DFT results

Formula  Symmetry  Theory  Result
ordered Ga1.5Al0.5O3  P-1  r2SCAN  bulk modulus K 188 GPa
Mg2Ni2Ge  C2/c  r2SCAN  rms group velocity of electrons at the Fermi energy 4.59 10⁵ m/s; plasma frequency for light polarized along a 3.42 eV; plasma frequency for light polarized along b 3.89 eV; plasma frequency along the c axis 5.13 eV